Simulation summary

* InGaZnO$_4$ (amorphous, low density, 5.53 g/cm³), O atom (bonded to 3 In and 1 Zn; to 3 In without the defect; 3.46 Å from the defect) at an O vacancy (charge 0; the missing O was bonded to 2 In and 1 Ga; nearest metals Ga at 1.8 Å, In at 1.8 Å, In at 2.7 Å, Ga at 2.9 Å and Zn at 3.3 Å): DFT (r2SCAN) (remark: not checked against measurements; a learned potential made the glass; with the core hole its sign may differ) O 1s XPS binding energy shift (initial-state approximation) referenced to the mean of all O sites in the defect-free film -0.78 eV, ΔE$_B$(O 1s, initial state) with respect to the same site in the defect-free cell -0.01 eV